At the PBEsol on HSE06 geometries level, cobalt at an interstitial site in monoclinic HfO2 (charge 0, spin 1/2, about C1 symmetry, nucleus: Hf with 7 O at 2.04 to 2.25 Å, 4.88 Å from the atom with the most spin) (remark: hardly checked against measurements for such a metal; the orbital term is left out, and may be large; the isotropic part lacks core polarization) shows an isotropic component of the ¹⁷⁷Hf hyperfine tensor of -5.07 MHz and a dipolar ¹⁷⁷Hf hyperfine coupling constant T (A∥ = a_iso + 2T) of -0.18 MHz.